DFT results

Formula	System	Theory	Remark	Result
an N dangling bond (backed by three Ga) near the interface of SiO2 on the polar faces of GaN	0.8 Å into the GaN from interface 2, the N face, (000-1), of GaN against SiO2, total charge 0, reaction: N-H → bare N + H on a nearby anion	RPBE	one path at one site in one model; not checked against measurements	activation barrier in the forward direction 1.25 eV; reverse barrier 0.16 eV; reaction energy 1.09 eV
gas-phase reaction AlHF2 → AlF + HF	-	r2SCAN+rVV10//PBE0-D3(BJ)	the same calculation in ωB97M-V missed its lab check on main-group barriers	ΔH‡ at 298 K for one step 299.3 kJ mol⁻¹